Simulation summary

crystal, space group, system, experiment, functional, remark, result
rhombohedral lanthanum aluminum hydride LaAlH6, No. 166, "(11-20) surface, 6.4 Å film", -, DFT-PBEsol, -, electron affinity 3.0 eV
orthorhombic hafnium gallium silicide Hf2GaSi, No. 31, -, -, PET-OMat-S (machine-learned potential), -, lowest optical phonon at the zone centre (negative if imaginary) 80.40 cm⁻¹
orthorhombic tin germanide SnGe, No. 44, "(010) surface, 7.2 Å film, hydrogen-capped", -, DFT-PBEsol, doubtful: the gap is so narrow that the bands may be crossed or inverted, computed smallest direct gap 0.039 eV
trigonal In2PAs, No. 156, "v_In[0] (next to 1 As and 3 P), 36-atom cell", -, PBE+D3(BJ), "doubtful: the moment doesn't fit the electron count, so bands are partly filled on this k-mesh", net spin moment of the cell 1.276 μB; largest spin moment on one atom 0.177 μB
monoclinic Sb3GaSeS3Te2, No. 8, "nanosheet, 2 layers", -, PBEsol+D3(BJ), doubtful, electron affinity 5.4 eV
Cd2Zn8Te5SSe4, Pm, -, -, PET-OMat-S (machine-learned potential), -, formation energy -0.6 eV per atom
WO2F2, Cmcm, "sheet, 3 layers", -, rev-vdW-DF2, -, ionization energy 9.0 eV
orthorhombic lithium orthothioborate, No. 62, "v_S[0] (site 1 of 2), 28-atom cell, from the pure elements", -, r2SCAN+D3(BJ), doubtful: it includes the strain energy of another functional's geometry, formation energy 4.3 eV
wurtzite aluminium nitride, -, "(10-10) surface, 13.5 Å film", AlN (P63mc): electron affinity = 1.9 eV, DFT-PBEsol, -, electron affinity 3.0 eV
trigonal GeSi15, No. 156, "Mg_Si (site 1 of 15), 1 in 45", -, DFT-PBEsol, "doubtful: the moment doesn't fit the electron count, so bands are partly filled on this k-mesh", net spin moment of the cell 0.500 μB; largest spin moment on one atom 0.044 μB
monoclinic hafnium zirconium sulfide HfZr2S6, No. 12, "Sb_Zr, 16.7% Sb", -, PBE+D3(BJ), "doubtful: the moment doesn't fit the electron count, so bands are partly filled on this k-mesh", net spin moment of the cell 0.538 μB; largest spin moment on one atom 0.061 μB
Ga5AlAs6, P3m1, "neutral Al-on-As antisite (site 2 of 6), 36-atom cell, from the pure elements", -, PET-OMat-S (machine-learned potential), -, formation energy 2.2 eV
ScAg, -, "(110) film, about 12 Å thick, with Cd for the outermost Sc", -, DFT-PBE, -, mean distance to the nearest neighbour 2.917 Å; height between the outermost atoms 9.732 Å; distance from a replaced site to the nearest atom of the rest of the film 2.969 Å
rock-salt ZrC, Fm-3m, "P substituting for C, 1 in 16", -, rVV10, doubtful: it includes the strain energy of another functional's geometry, substitution energy 0.2 eV
cubic yttrium magnesium zinc selenide Y4MgZnSe8, No. 216, -, -, PET-OMAD-S (machine-learned potential), -, formation energy -1.6 eV per atom
tetragonal potassium platinum nickel hydride K4PtNiH4, No. 123, "(110) surface, 8.5 Å film", -, DFT-PBE, -, ionization energy 2.3 eV